Computed values

With PBEsol, we obtain for Au₄SnSb (#123) a density of states within about 0.2 eV of the Fermi level of 0.304 states/eV per atom.